Simulation summary

r²SCAN+SOC gives a neutral chlorine antisite on the zirconium site in a sheet of ZrCl (zirconium monochloride) (36-atom simulation cell) (remark: doubtful) a work function of 4.50 eV. r2SCAN meta-GGA gives the (110) face of CuPt3 in P4/mmm (film thickness 5.8 Å) a work function of 5.43 eV. r2SCAN meta-GGA gives the (10-10) face of SnTi2 in P6_3/mmc (film thickness 4.1 Å) a work function of 4.43 eV. HSE06 hybrid DFT predicts that the (100) surface of Sc5GeTe4 in I4/m (18.2 Å film) has a work function of 3.09 eV. r2SCAN meta-GGA gives the (10-10) surface of Hf2Si in P-62m (12.5 Å film) a work function of 3.90 eV. r2SCAN meta-GGA predicts that the (110) face of Pt2Si2Zn in C2/m (film thickness 8.2 Å) has a work function of 4.88 eV. r2SCAN meta-GGA predicts that the (010) face of MoTa2W4 in Cm (film thickness 11.2 Å) has a work function of 4.75 eV. SCAN+rVV10 predicts that a (110)-oriented film of AlAu2 (thickness ≈ 10 Å, Hg substituted for the outermost Au) has a work function of 4.80 eV. r²SCAN+rVV10 predicts that the (11-20) face of CoMo2NiSi2 in R3m (film thickness 3.9 Å) has a work function of 4.76 eV. r2SCAN meta-GGA gives the (101) face of BaPRu in P4/nmm (film thickness 7.4 Å) a work function of 3.10 eV. r2SCAN meta-GGA gives the (110) face of AuCa3Pd2 in P4/mmm (film thickness 9.9 Å) a work function of 2.91 eV. TM gives the (11-20) face of GaNZr2 in R3m (film thickness 9.7 Å) a work function of 3.09 eV.